Calculated properties

We ran r2SCAN+rVV10 on NbTe5 (Cmcm, no. 63) and found that its rigidity modulus is 10 GPa and its Young modulus is 26 GPa.

We ran r2SCAN, against HSE06's band edges on interstitial Mg (Mg_{i}) in Sr2Zr7O16 (R-3, no. 148) and found that its donor ionization energy is 1.19 eV and its deepest defect transition level, from the nearer of the VBM and CBM is 1.19 eV.